Compound & Space group & Method & Ratio of absorption cross-section to particle volume for a small sphere suspended in water at wavelengths of 400 to 700 nm [μm²/μm³] & Ratio of absorption cross-section to particle volume for a small sphere suspended in water at wavelengths of 700 to 1350 nm [μm²/μm³] \\
\hline
Y6In2N & Fm-3m & r2SCAN meta-GGA & 23 & 5.7 \\